Relaxed structures from a DFT study of these cases:
- an O vacancy with 2 La in place of 2 Hf beside it near the interface of amorphous HfO2 on amorphous SiO2
- an O vacancy near the interface of amorphous HfO2 on amorphous SiO2

They can include metastable forms and reference structures, such as a clean host or a free molecule. Learned potentials proposed many of the starting structures, and made any amorphous part.

A periodic cell (Hf38La2O149Si35, charge +2), relaxed in r2SCAN:
224
Lattice="11 0 0 0 11 0 0 0 24.3671" pbc="T T T"
O 6.945 3.697 0.06
Hf 7.98 7.368 0.144
Si 7.889 2.372 0.168
Hf 3.293 10.803 0.205
O 1.212 3.234 0.63
O 6.914 1.272 0.927
Hf 4.297 7.575 0.914
O 0.905 8.605 0.862
O 9.213 2.797 1.063
Hf 10.485 4.557 1.094
O 1.593 0.296 1.235
O 6.203 8.028 1.263
O 8.678 5.782 1.429
O 8.956 8.715 1.451
Hf 7.145 10.092 1.479
Hf 10.739 10.528 1.481
O 3.863 0.936 1.913
O 3.43 9.286 1.875
O 8.871 0.157 2.043
Hf 2.086 2.072 2.19
O 0.599 5.783 2.29
O 3.316 6.687 2.458
O 4.032 3.393 2.581
Hf 5.546 1.978 2.689
O 0.027 1.355 2.759
O 5.734 10.832 2.946
O 7.283 3.026 2.963
Hf 1.478 7.763 2.984
Hf 9.133 1.895 3.138
Hf 7.824 4.987 3.141
O 0.08 9.307 3.107
O 9.726 4.089 3.219
Hf 9.221 8.411 3.45
O 7.433 9.227 3.365
Hf 3.654 10.426 3.506
O 5.914 5.554 3.57
O 1.406 3.325 3.726
Hf 3.942 5.131 3.674
O 2.332 0.849 3.926
Hf 0.317 4.998 4.236
O 8.277 6.72 4.259
O 10.874 7.161 4.29
O 2.718 8.669 4.352
O 8.12 0.63 4.467
O 5.307 1.677 4.647
O 2.115 5.824 4.714
Hf 6.563 10.212 4.899
Hf 1.105 1.789 5.206
O 9.971 2.257 5.17
O 3.78 3.877 5.316
O 4.556 10.211 5.297
O 7.572 4.466 5.358
O 9.2 9.151 5.438
O 4.46 6.285 5.538
O 6.095 8.24 5.451
Hf 6.547 6.304 5.626
O 10.155 5.298 5.893
O 0.242 0.103 6.006
Hf 9.857 7.314 6.14
Hf 4.032 8.33 6.059
Hf 9.158 0.338 6.176
Hf 4.435 2.284 6.343
O 1.08 3.703 6.29
Hf 8.995 3.634 6.458
O 2.535 1.605 6.558
Hf 2.79 5.189 6.624
O 7.168 10.758 6.782
O 8.083 6.813 7
O 8.39 1.883 7.198
O 0.381 8.043 7.169
O 2.665 9.358 7.246
O 0.202 3.294 7.421
O 5.993 2.943 7.572
O 3.318 6.903 7.587
Hf 0.803 10.034 7.642
O 3.597 3.802 7.892
O 5.036 8.791 7.87
O 4.595 0.891 8.008
O 1.244 5.546 8.022
O 5.889 5.811 8.044
O 9.87 10.731 8.155
Hf 6.71 1.098 8.32
O 8.938 4.355 8.35
Hf 1.701 7.419 8.778
O 2.021 0.006 8.927
Hf 7.822 6.08 8.888
Hf 3.905 10.192 8.874
La 2.137 2.209 9.002
Hf 5.163 4.048 9.231
Hf 10.777 4.8 9.236
O 9.79 6.586 9.31
Hf 4.932 7.337 9.271
O 0.451 8.949 9.536
O 6.216 10.47 9.565
O 8.289 1.462 9.674
O 6.987 7.668 9.735
O 3.193 8.388 9.74
O 3.936 5.747 10.036
Hf 9.733 0.193 10.063
O 5.98 2.328 10.1
O 6.921 4.736 10.209
O 0.224 1.374 10.355
O 1.165 3.822 10.408
O 1.092 6.379 10.487
O 3.773 3.431 10.745
Hf 7.848 3.059 10.87
O 9.688 3.888 10.894
Hf 10.419 7.806 10.914
O 9.065 9.433 10.857
Hf 6.998 9.341 10.973
O 3.897 10.64 11.106
O 5.135 8.338 11.233
Hf 2.551 5.067 11.393
Hf 0.078 2.672 11.942
O 8.954 6.775 11.907
Si 4.106 9.32 12.048
O 7.092 0.04 12.118
O 9.23 1.49 12.095
La 4.658 1.722 12.07
O 2.204 1.907 12.211
O 0.347 7.954 12.599
O 7.017 2.551 12.669
O 2.897 8.666 12.894
Si 7.876 1.158 12.963
O 0.897 4.323 12.988
O 3.409 5.832 13.006
O 7.21 8.309 12.98
Si 8.361 7.167 13.335
O 5.11 9.834 13.296
Si 1.784 1.398 13.709
O 0.25 1.822 13.783
O 1.997 10.827 13.847
Si 0.022 7.658 14.147
Si 6.05 8.755 14.095
O 9.545 4.173 14.24
O 7.676 5.954 14.154
Si 4.267 6.066 14.349
O 5.26 7.373 14.306
O 9.423 7.917 14.316
Si 2.313 9.327 14.283
Si 0.144 4.591 14.433
O 7.902 0.824 14.522
O 5.05 4.642 14.563
O 2.911 2.095 14.664
O 0.333 6.172 14.658
O 0.997 8.665 14.935
Si 8.344 4.84 15.141
O 6.949 9.446 15.25
O 3.428 9.297 15.452
O 7.186 3.864 15.738
O 3.447 6.312 15.737
O 0.596 3.854 15.789
Si 7.776 10.785 15.763
Si 5.572 3.94 15.946
O 4.942 2.449 16.137
Si 3.387 1.984 16.231
O 9.089 5.536 16.386
O 9.269 10.696 16.39
O 3.07 0.504 16.751
O 0.305 1.379 16.829
Si 3.374 9.939 16.942
O 6.873 0.329 16.977
Si 0.86 2.908 17.073
O 2.482 2.922 17.182
O 4.999 4.805 17.199
Si 4.169 6.217 17.199
O 5.314 7.338 17.429
Si 10.059 0.579 17.519
O 4.798 9.883 17.608
O 2.388 9.094 17.895
Si 8.924 5.724 17.981
Si 6.193 10.41 18.121
O 9.169 1.746 18.245
O 3.064 6.513 18.341
O 7.605 6.538 18.286
O 0.181 3.408 18.461
O 10.197 6.535 18.529
O 7.021 9.057 18.471
Si 6.431 7.547 18.591
O 8.729 4.295 18.695
O 10.481 10.575 18.715
Si 2.575 7.927 19.018
Si 9.693 3.065 19.052
O 5.98 0.285 19.438
O 1.182 7.692 19.74
Si 10.661 7.242 19.898
O 5.865 7.185 20.068
O 3.614 8.425 20.17
Si 9.879 10.181 20.173
O 9.804 8.571 20.266
O 8.4 10.776 20.418
Si 6.991 0.519 20.66
O 9.64 2.872 20.675
O 7.166 2.108 20.785
O 10.518 6.172 21.114
Si 4.664 7.585 21.083
O 10.854 10.832 21.29
Si 8.315 2.866 21.623
O 3.863 6.307 21.685
O 7.774 4.339 22.009
O 6.292 10.959 21.997
O 5.338 8.505 22.262
O 5.147 4.252 22.617
Si 0.334 0.289 22.747
O 0.884 1.831 22.716
Si 10.627 6.548 22.682
O 2.529 4.109 22.799
Si 3.812 5.152 22.847
O 0.972 7.492 22.793
O 8.47 2.047 23.04
Si 6.093 9.737 22.998
Si 6.626 4.646 23.127
O 1.614 10.225 23.128
O 9.379 7.408 23.172
Si 1.952 2.773 23.533
O 6.711 6.175 23.573
O 10.716 5.257 23.67
Si 1.559 8.628 23.736
O 7.457 9.335 23.786
O 3.174 8.607 23.885
O 10.318 10.962 23.935
O 3.131 1.744 23.957
O 3.888 5.917 24.267
O 5.252 10.285 24.304

A periodic cell (Hf38La2O149Si35, charge +2), relaxed in HSE06:
224
Lattice="11 0 0 0 11 0 0 0 24.3671" pbc="T T T"
O 6.925 3.674 0.035
Hf 7.966 7.366 0.114
Si 7.893 2.371 0.152
Hf 3.31 10.784 0.24
O 1.143 3.291 0.61
O 0.907 8.675 0.829
O 6.955 1.264 0.941
Hf 4.293 7.557 0.928
O 9.211 2.815 1.042
Hf 10.472 4.601 1.102
O 6.192 8.028 1.227
O 1.643 0.29 1.304
O 8.649 5.795 1.419
O 8.943 8.698 1.429
Hf 7.192 10.092 1.47
Hf 10.796 10.525 1.479
O 3.965 0.911 1.886
O 3.465 9.298 1.89
O 8.931 0.155 2.023
Hf 2.215 2.134 2.079
O 0.553 5.889 2.298
O 3.333 6.68 2.49
O 4.06 3.376 2.561
Hf 5.588 1.968 2.721
O 0.083 1.403 2.827
O 7.308 3.019 2.97
Hf 1.513 7.78 3.04
O 5.795 10.83 2.983
Hf 9.15 1.904 3.096
Hf 7.811 4.994 3.133
O 0.079 9.264 3.076
O 9.738 4.121 3.184
O 7.457 9.19 3.327
Hf 9.233 8.351 3.428
Hf 3.722 10.458 3.511
O 1.442 3.442 3.597
O 5.901 5.501 3.588
Hf 3.928 5.095 3.711
O 2.475 0.979 3.866
Hf 0.31 5.065 4.216
O 8.29 6.681 4.238
O 8.131 0.633 4.426
O 10.916 7.206 4.366
O 2.739 8.721 4.383
O 5.264 1.689 4.667
O 2.125 5.862 4.729
Hf 6.648 10.128 4.902
Hf 1.048 1.867 4.965
O 9.96 2.325 5.132
O 3.653 3.798 5.32
O 4.64 10.162 5.287
O 7.59 4.447 5.357
O 6.131 8.166 5.434
O 9.144 9.112 5.397
O 0.186 0.088 5.472
O 4.486 6.199 5.577
Hf 6.598 6.239 5.692
O 10.165 5.326 5.869
Hf 9.197 0.366 6.108
Hf 4.121 8.266 6.059
Hf 9.918 7.384 6.207
Hf 4.335 2.197 6.348
O 1.113 3.655 6.299
O 2.292 1.288 6.54
Hf 9.034 3.663 6.452
Hf 2.769 5.177 6.65
O 7.293 10.694 6.778
O 8.13 6.806 7.026
O 0.373 8.388 7.134
Hf 1.2 10.458 7.096
O 8.412 1.89 7.186
O 2.772 9.285 7.242
O 0.273 3.331 7.44
O 5.926 2.868 7.481
O 3.34 6.874 7.626
O 1.128 5.771 7.831
O 4.6 0.809 7.915
O 3.523 3.72 7.899
O 5.091 8.742 7.858
O 10.32 10.899 7.878
O 5.939 5.767 8.023
Hf 6.769 1.044 8.294
O 9.006 4.393 8.309
Hf 1.641 7.653 8.636
Hf 7.846 6.05 8.941
Hf 4 10.161 8.918
O 2.069 10.965 8.883
La 2.162 2.145 9.177
Hf 5.226 3.977 9.176
Hf 10.855 4.84 9.161
O 9.821 6.612 9.277
Hf 4.934 7.307 9.272
O 6.147 10.445 9.536
O 8.424 1.109 9.671
O 3.195 8.385 9.711
O 0.368 9.055 9.741
O 6.968 7.637 9.751
Hf 10.144 10.843 9.829
O 6.07 2.233 9.983
O 6.994 4.587 10.127
O 4.047 5.679 10.054
O 1.157 6.398 10.33
O 1.197 3.859 10.403
O 0.237 1.304 10.468
O 3.826 3.368 10.686
Hf 7.961 2.833 10.771
O 9.717 3.835 10.764
O 9.072 9.375 10.813
Hf 10.435 7.707 10.943
Hf 7.046 9.383 10.95
O 3.89 10.672 11.105
O 5.136 8.39 11.197
Hf 2.596 5.116 11.327
O 8.88 6.727 11.841
Hf 0.046 2.699 11.97
Si 4.11 9.344 12.035
La 4.675 1.739 12.078
O 7.144 0.025 12.157
O 9.16 1.726 12.236
O 2.219 1.983 12.22
O 6.894 2.527 12.582
O 0.426 7.588 12.6
O 7.201 8.307 12.936
O 2.888 8.678 12.851
Si 7.819 1.216 13.005
O 0.807 4.336 13.05
O 3.411 5.817 12.992
Si 8.327 7.134 13.276
O 5.1 9.844 13.291
Si 1.792 1.414 13.693
O 0.255 1.791 13.781
O 2.038 10.844 13.779
O 7.629 5.952 14.118
Si 6.055 8.758 14.057
Si 0.032 7.553 14.151
O 9.435 7.86 14.217
Si 2.287 9.339 14.232
Si 4.271 6.07 14.336
O 5.253 7.384 14.267
O 9.512 4.214 14.358
Si 0.117 4.58 14.52
O 7.813 0.891 14.565
O 5.037 4.646 14.568
O 2.912 2.077 14.675
O 0.333 6.144 14.85
O 0.935 8.701 14.821
Si 8.287 4.905 15.177
O 6.961 9.451 15.202
O 3.357 9.28 15.437
O 3.488 6.338 15.74
O 0.573 3.792 15.844
O 7.16 3.899 15.768
Si 7.748 10.793 15.755
Si 5.549 3.933 15.947
O 4.955 2.431 16.109
Si 3.408 1.962 16.229
O 8.925 5.712 16.411
O 9.248 10.703 16.362
O 3.145 0.484 16.764
O 0.331 1.316 16.847
Si 3.37 9.911 16.927
O 6.842 0.276 16.987
Si 0.882 2.84 17.106
O 2.5 2.876 17.195
O 4.937 4.748 17.209
Si 4.211 6.209 17.198
O 5.456 7.218 17.415
Si 10.059 0.541 17.507
O 4.805 9.754 17.568
O 2.37 9.122 17.91
Si 8.933 5.734 18.019
Si 6.173 10.334 18.11
O 9.182 1.708 18.239
O 3.133 6.577 18.339
O 0.23 3.315 18.513
O 10.251 6.5 18.523
O 7.033 9.013 18.479
O 8.793 4.246 18.597
O 7.68 6.506 18.589
Si 6.463 7.503 18.652
O 10.463 10.53 18.699
Si 9.715 3.021 19.041
Si 2.583 7.957 19.026
O 5.953 0.212 19.425
O 1.2 7.669 19.733
Si 10.683 7.223 19.892
O 5.8 7.205 20.093
O 3.579 8.469 20.209
Si 9.879 10.158 20.166
O 9.829 8.551 20.265
O 8.396 10.741 20.406
Si 6.98 0.474 20.628
O 9.609 2.861 20.661
O 7.151 2.062 20.752
O 10.538 6.169 21.118
Si 4.62 7.609 21.109
O 10.851 10.83 21.281
Si 8.281 2.836 21.597
O 3.824 6.328 21.704
O 7.726 4.303 21.974
O 6.284 10.934 21.971
O 5.315 8.502 22.293
O 5.118 4.257 22.606
Si 0.369 0.3 22.721
O 0.937 1.835 22.676
Si 10.62 6.583 22.674
O 2.514 4.122 22.791
Si 3.795 5.163 22.848
O 0.957 7.539 22.78
O 8.453 2.036 23.021
Si 6.086 9.738 22.996
Si 6.605 4.627 23.106
O 9.357 7.43 23.134
O 1.661 10.256 23.102
Si 1.91 2.819 23.546
O 6.711 6.148 23.557
O 10.71 5.316 23.686
Si 1.564 8.663 23.716
O 7.45 9.342 23.78
O 3.172 8.614 23.912
O 10.386 10.996 23.937
O 3.051 1.846 24.171
O 3.875 5.91 24.275
O 5.256 10.323 24.283

A periodic cell (Hf38La2O149Si35), relaxed in HSE06:
224
Lattice="11 0 0 0 11 0 0 0 24.3671" pbc="T T T"
O 7.024 3.611 0.092
Si 8.013 2.32 0.212
Hf 8.017 7.3 0.214
Hf 3.347 10.778 0.201
O 1.24 3.278 0.557
O 0.907 8.751 0.743
O 7.044 1.209 0.945
Hf 4.329 7.598 0.852
O 9.321 2.731 1.112
Hf 10.573 4.557 1.16
O 6.233 8.02 1.23
O 1.681 0.371 1.256
O 8.716 5.739 1.505
O 8.98 8.624 1.484
Hf 7.261 10.042 1.515
Hf 10.887 10.504 1.533
O 4.062 0.906 1.822
O 3.552 9.335 1.8
Hf 2.375 2.178 2.034
O 8.981 0.076 2.06
O 0.635 5.815 2.284
O 3.415 6.702 2.402
O 4.169 3.394 2.488
Hf 5.676 1.939 2.677
O 0.055 1.149 3.043
O 7.375 2.995 2.996
O 5.859 10.796 2.957
O 0.178 9.151 3.08
Hf 9.2 1.818 3.203
Hf 1.564 7.594 3.151
O 9.813 4.051 3.254
Hf 7.928 4.936 3.274
O 1.431 3.358 3.37
O 7.506 9.139 3.38
Hf 9.309 8.345 3.489
Hf 3.763 10.448 3.473
Hf 4.037 5.14 3.636
O 6.008 5.519 3.609
O 2.531 0.972 3.799
Hf 0.383 4.913 4.322
O 2.825 8.695 4.312
O 8.355 6.69 4.353
O 10.9 7.073 4.383
O 8.181 0.559 4.482
O 2.174 5.944 4.541
O 5.342 1.667 4.598
Hf 6.655 10.106 4.929
Hf 1.122 1.838 4.991
O 9.979 2.256 5.243
O 3.861 3.892 5.228
O 4.659 10.172 5.249
O 7.673 4.445 5.448
O 4.473 6.261 5.5
O 6.138 8.164 5.483
O 9.278 9.116 5.454
Hf 6.55 6.22 5.69
O 1.252 3.799 5.808
O 0.308 0.15 6.021
O 10.187 5.251 6.027
Hf 4.06 8.302 6.04
Hf 9.221 0.317 6.207
Hf 9.847 7.234 6.2
Hf 4.426 2.254 6.272
O 2.528 1.622 6.405
Hf 2.719 5.1 6.522
Hf 9.099 3.575 6.677
O 7.246 10.657 6.801
O 8.058 6.791 7.057
O 2.715 9.445 7.127
O 8.307 1.827 7.169
O 0.429 7.958 7.167
O 5.931 2.923 7.542
O 3.183 6.893 7.456
Hf 0.834 9.972 7.596
O 4.638 0.786 7.821
O 3.532 3.743 7.811
O 5.003 8.733 7.865
O 10.738 3.129 8.048
O 5.821 5.81 8.022
O 1.241 5.365 8.096
O 9.933 10.731 8.161
Hf 6.673 1.063 8.266
O 8.607 4.261 8.599
La 1.787 2.272 8.66
O 2.004 0.038 8.845
Hf 1.665 7.259 8.784
Hf 3.854 10.198 8.8
Hf 7.739 6.097 8.925
Hf 5.056 4.035 9.17
Hf 10.683 4.663 9.337
O 9.727 6.532 9.28
Hf 4.845 7.327 9.281
O 0.449 8.855 9.503
O 6.114 10.468 9.554
O 8.241 1.414 9.684
O 3.131 8.388 9.652
O 6.878 7.667 9.763
O 3.745 5.759 9.935
O 5.927 2.325 9.995
Hf 9.727 0.188 10.086
O 6.707 4.808 10.276
O 0.296 1.238 10.447
O 1.156 3.733 10.469
O 1.016 6.319 10.546
Hf 7.806 3.166 10.668
O 3.788 3.476 10.775
O 9 9.396 10.77
Hf 10.393 7.776 10.862
Hf 6.934 9.346 10.938
O 9.677 3.791 11.026
O 3.835 10.624 11.127
O 5.05 8.333 11.252
Hf 2.5 5.008 11.407
La 4.665 1.707 11.925
O 8.937 6.736 11.9
Hf 0.113 2.557 11.966
O 7.032 0.016 12.101
O 9.341 1.24 12.11
Si 4.059 9.331 12.078
O 2.275 1.917 12.336
O 7.126 2.54 12.492
O 0.281 8.034 12.57
Si 7.905 1.131 12.856
O 7.184 8.279 12.949
O 0.902 4.288 13.009
O 3.418 5.815 13.009
O 2.858 8.699 12.958
Si 8.344 7.149 13.313
O 5.081 9.818 13.322
Si 1.82 1.436 13.815
O 0.283 1.842 13.862
O 2.006 10.865 13.985
Si 10.988 7.681 14.103
Si 6.051 8.746 14.072
O 7.683 5.943 14.163
O 9.554 4.159 14.3
Si 4.269 6.059 14.344
O 5.263 7.369 14.321
O 9.39 7.914 14.3
Si 2.282 9.348 14.347
O 7.867 0.852 14.444
Si 0.151 4.593 14.428
O 5.054 4.644 14.601
O 0.307 6.187 14.59
O 2.891 2.143 14.809
O 0.951 8.664 14.939
Si 8.353 4.847 15.16
O 6.971 9.457 15.203
O 3.366 9.303 15.548
O 3.466 6.319 15.745
Si 7.759 10.829 15.687
O 0.633 3.93 15.823
O 7.191 3.882 15.771
Si 5.58 3.964 15.986
Si 3.386 2.025 16.346
O 4.937 2.494 16.252
O 9.089 5.557 16.405
O 9.236 10.776 16.369
O 0.286 1.447 16.834
O 6.819 0.356 16.884
O 3.09 0.543 16.875
Si 3.359 9.971 17.019
Si 0.854 2.966 17.095
O 5.035 4.855 17.231
Si 4.215 6.264 17.189
O 2.465 2.954 17.292
O 5.377 7.373 17.38
Si 10.042 0.633 17.501
O 4.795 9.882 17.663
Si 8.945 5.75 17.994
O 2.387 9.147 18.005
Si 6.206 10.455 18.071
O 9.149 1.786 18.244
O 3.139 6.575 18.348
O 7.663 6.612 18.298
O 7.061 9.119 18.41
O 0.149 3.457 18.473
Si 6.474 7.611 18.549
O 10.235 6.522 18.553
O 8.705 4.329 18.713
O 10.5 10.627 18.683
Si 9.67 3.098 19.059
Si 2.612 7.943 19.076
O 6.049 0.358 19.375
O 1.231 7.623 19.775
Si 10.696 7.229 19.924
O 5.905 7.264 20.019
Si 9.929 10.206 20.148
O 3.633 8.424 20.247
O 9.883 8.597 20.232
O 8.443 10.777 20.359
Si 7.035 0.497 20.629
O 9.639 2.884 20.674
O 7.191 2.073 20.857
O 10.508 6.179 21.141
Si 4.728 7.566 21.088
O 10.859 10.867 21.29
O 3.982 6.23 21.614
Si 8.349 2.844 21.665
O 6.338 10.83 21.902
O 7.792 4.306 22.049
O 5.416 8.408 22.303
O 0.971 1.851 22.64
Si 0.392 0.323 22.739
O 2.579 4.105 22.718
O 5.188 4.188 22.681
Si 10.626 6.566 22.714
O 0.954 7.543 22.747
Si 3.869 5.127 22.82
Si 6.164 9.681 22.992
O 1.692 10.278 23.034
O 8.573 2.031 23.064
Si 6.665 4.58 23.196
O 9.35 7.393 23.169
Si 1.981 2.807 23.497
O 10.748 5.303 23.721
O 6.731 6.094 23.66
Si 1.572 8.692 23.656
O 3.182 8.619 23.828
O 7.511 9.308 23.805
O 10.44 0.024 23.975
O 3.145 1.835 24.072
O 3.885 5.935 24.205
O 5.277 10.298 24.204

A periodic cell (Hf38La2O149Si35, charge -1, net moment 1 μB), relaxed in HSE06:
224
Lattice="11 0 0 0 11 0 0 0 24.3671" pbc="T T T"
O 7.028 3.616 0.085
Si 8.02 2.327 0.209
Hf 8.024 7.3 0.228
Hf 3.35 10.789 0.191
O 1.252 3.268 0.555
O 0.896 8.764 0.718
O 7.049 1.211 0.923
Hf 4.33 7.61 0.851
O 9.327 2.74 1.103
O 1.683 0.369 1.232
Hf 10.575 4.564 1.166
O 6.238 8.021 1.222
O 8.722 5.744 1.507
O 8.992 8.637 1.476
Hf 7.27 10.055 1.515
Hf 10.886 10.51 1.521
O 4.048 0.915 1.819
O 3.558 9.342 1.792
O 8.987 0.09 2.058
Hf 2.341 2.165 2.065
O 0.64 5.821 2.274
O 3.42 6.713 2.394
O 4.158 3.4 2.472
Hf 5.671 1.954 2.658
O 5.875 10.809 2.936
O 0.081 1.198 2.982
O 7.386 2.991 2.987
O 0.189 9.165 3.066
Hf 9.214 1.831 3.206
O 9.823 4.054 3.247
Hf 1.584 7.609 3.164
Hf 7.931 4.938 3.304
O 1.444 3.377 3.384
O 7.514 9.138 3.37
Hf 9.324 8.349 3.486
Hf 3.777 10.457 3.469
Hf 4.037 5.142 3.638
O 6.011 5.511 3.612
O 2.527 0.968 3.822
Hf 0.389 4.931 4.318
O 8.373 6.698 4.347
O 2.832 8.715 4.306
O 10.913 7.089 4.376
O 8.196 0.565 4.478
O 2.178 5.964 4.53
O 5.319 1.68 4.561
Hf 6.686 10.094 4.937
Hf 1.135 1.859 5.029
O 9.996 2.264 5.24
O 3.841 3.899 5.208
O 4.694 10.162 5.214
O 7.698 4.454 5.444
O 9.29 9.12 5.437
O 4.476 6.273 5.498
O 6.169 8.16 5.498
Hf 6.547 6.217 5.72
O 1.248 3.83 5.804
O 0.31 0.142 5.973
O 10.194 5.267 6.017
Hf 4.076 8.333 6.07
Hf 9.231 0.327 6.211
Hf 9.852 7.244 6.198
Hf 4.421 2.244 6.258
O 2.508 1.648 6.451
Hf 2.72 5.113 6.525
Hf 9.139 3.584 6.698
O 7.305 10.632 6.805
O 8.077 6.796 7.061
O 2.716 9.476 7.1
O 8.303 1.846 7.156
O 0.432 7.951 7.169
O 3.19 6.912 7.449
O 5.919 2.931 7.488
O 4.743 0.676 7.611
Hf 0.843 9.974 7.554
O 3.545 3.764 7.792
O 5.016 8.781 7.868
O 5.841 5.832 7.989
O 10.762 3.145 8.051
O 1.256 5.379 8.107
O 9.948 10.742 8.144
Hf 6.663 1.081 8.233
O 8.611 4.273 8.597
O 1.945 0.034 8.83
La 1.879 2.263 8.78
Hf 1.678 7.273 8.797
Hf 7.753 6.121 8.939
Hf 3.834 10.296 8.866
Hf 5.067 4.068 9.138
Hf 4.847 7.368 9.25
Hf 10.704 4.66 9.346
O 9.738 6.531 9.292
O 0.441 8.858 9.504
O 3.139 8.415 9.618
O 6.021 10.546 9.645
O 8.258 1.391 9.688
O 6.89 7.722 9.721
O 6.001 2.387 9.897
O 3.732 5.803 9.907
Hf 9.748 0.181 10.08
O 6.716 4.852 10.268
O 0.301 1.253 10.462
O 1.161 3.755 10.506
Hf 7.814 3.183 10.639
O 1.03 6.343 10.563
O 3.81 3.528 10.736
O 8.98 9.394 10.761
Hf 10.401 7.784 10.862
O 9.69 3.785 11.027
Hf 6.914 9.356 10.953
O 3.687 10.448 11.18
O 5.055 8.257 11.271
Hf 2.544 5.014 11.395
La 4.611 1.537 11.647
O 8.951 6.721 11.899
Hf 0.113 2.551 11.993
O 9.361 1.206 12.127
Si 4.032 9.204 12.123
O 7.04 10.993 12.135
O 2.28 1.927 12.328
O 7.157 2.542 12.443
O 0.264 8.072 12.586
Si 7.907 1.14 12.845
O 7.192 8.259 12.945
O 0.899 4.276 13.044
O 3.443 5.803 13.02
O 2.871 8.563 13.056
Si 8.349 7.129 13.307
O 5.074 9.759 13.32
Si 1.851 1.411 13.8
O 0.305 1.784 13.868
O 2.09 10.835 13.938
Si 10.979 7.697 14.115
Si 6.069 8.724 14.075
O 7.682 5.92 14.151
O 9.563 4.157 14.337
O 9.376 7.895 14.313
O 7.864 0.883 14.445
Si 0.157 4.606 14.449
Si 4.283 6.05 14.356
O 5.296 7.346 14.357
Si 2.284 9.325 14.379
O 5.064 4.641 14.63
O 0.315 6.204 14.6
O 2.855 2.13 14.849
O 0.919 8.696 14.964
Si 8.346 4.844 15.17
O 6.985 9.462 15.191
O 3.345 9.291 15.6
Si 7.751 10.847 15.67
O 7.196 3.876 15.797
O 3.478 6.32 15.76
O 0.633 3.951 15.852
Si 5.582 3.953 16.004
O 4.931 2.491 16.281
Si 3.382 2.022 16.365
O 9.058 5.591 16.411
O 9.223 10.788 16.366
O 0.284 1.452 16.839
O 6.797 0.353 16.869
O 3.103 0.545 16.922
Si 0.859 2.968 17.105
Si 3.353 9.973 17.058
Si 4.24 6.267 17.196
O 2.466 2.953 17.32
O 5.042 4.848 17.255
O 5.424 7.358 17.372
Si 10.037 0.637 17.495
O 4.792 9.855 17.698
Si 8.952 5.755 18.003
O 2.374 9.167 18.053
Si 6.206 10.453 18.065
O 9.145 1.785 18.247
O 3.177 6.604 18.362
O 7.695 6.628 18.374
O 7.077 9.127 18.405
O 0.153 3.45 18.487
O 10.26 6.508 18.551
Si 6.491 7.621 18.56
O 8.71 4.327 18.704
O 10.495 10.624 18.672
Si 9.67 3.095 19.06
Si 2.62 7.95 19.102
O 6.059 0.364 19.365
O 1.245 7.591 19.792
Si 10.705 7.219 19.926
O 5.895 7.293 20.023
Si 9.934 10.204 20.139
O 9.9 8.595 20.221
O 3.624 8.441 20.284
O 8.446 10.768 20.36
Si 7.039 0.49 20.626
O 9.636 2.884 20.673
O 7.192 2.065 20.858
O 10.497 6.175 21.145
Si 4.727 7.574 21.104
O 10.863 10.875 21.274
O 3.986 6.228 21.61
Si 8.347 2.845 21.664
O 6.332 10.814 21.888
O 7.787 4.306 22.037
O 5.421 8.4 22.323
O 0.965 1.86 22.63
Si 0.394 0.329 22.727
O 2.581 4.107 22.718
O 5.19 4.192 22.681
Si 10.626 6.568 22.718
O 0.955 7.545 22.734
Si 3.87 5.129 22.822
Si 6.171 9.681 22.998
O 1.693 10.283 23.011
O 8.578 2.036 23.059
Si 6.668 4.586 23.192
O 9.352 7.396 23.173
Si 1.988 2.8 23.493
O 6.742 6.1 23.65
Si 1.572 8.7 23.641
O 10.753 5.303 23.718
O 3.181 8.625 23.818
O 7.522 9.315 23.802
O 10.438 0.028 23.958
O 3.159 1.815 24.016
O 3.889 5.944 24.2
O 5.283 10.302 24.203
